Simulation summary

Q: What does r²SCAN+rVV10 give for orthorhombic ordered KLiTe$_{0.5}$Se$_{0.5}$ (Pmc2$_1$)?
A: The E$_f$ is -1.3 eV per atom.

Task: estimate the MACE-MPA-0 (machine-learned potential) result for tetragonal AgLiIn$_2$Se$_4$ (I-4).
Answer: E$_f$ -0.7 eV per atom

Q: What does DFT-LDA give for hexagonal Y$_2$Cu$_2$Te (P-6m2)?
A: The E$_f$ is -0.7 eV per atom.

Task: estimate the SevenNet-l3i5 (machine-learned potential) result for tetragonal Ca$_3$CuSn$_2$ (P4/mmm).
Answer: E$_f$ -0.4 eV per atom